A loss peak (mostly the Si-H stretch of SiH bonded to three Si) in the infrared difference spectrum (after less before, reacting groups only, field normal to the surface, 20 cm-1 line width) of the step Si-H* + SiMe3(NMe2) → Si-SiMe3* + HNMe2 on H-saturated Si(100)-2×1 (two H per dimer, one on each Si) (A_cell = 1.2 nm²) was studied in r2SCAN+rVV10 (remark: the product may have lower forms), where its harmonic frequency equals 2156 1/cm.